compound  symmetry  method  remark  E_form [eV atom⁻¹]
Ag₂ZnSiTe₄  I4̄  r²SCAN+rVV10  -  -0.19
Sb2Ti4O11  C2/m  AM05  doubtful: it includes the strain energy of another functional's geometry  -2.55